DFT results

1. amorphous In-Ga-Zn oxide (In:Ga:Zn = 1:3:6), Zn atom (neighbours O at 1.93, 1.95 and 2.09 Å; nearest metal Ga at 2.68 Å; 4.52 Å from the defect) at an O vacancy holding one H (charge 0; as H on metal; the missing O was bonded to 1 Ga and 3 Zn; nearest metals Ga at 1.8 Å, Zn at 2.0 Å, Zn at 2.0 Å, Zn at 2.6 Å and In at 3.3 Å): HSE06 on r²SCAN geometries (remark: not checked against measurements; a learned potential made the glass; the isotropic part lacks core polarization; this form is never the stable one in HSE06) A_iso(⁶⁷Zn) 56.3 MHz, principal ⁶⁷Zn hyperfine coupling constant of smallest magnitude 44.0 MHz, intermediate-magnitude principal component of the zinc-67 hyperfine interaction 53.3 MHz, largest-magnitude principal value of the ⁶⁷Zn hyperfine tensor 71.6 MHz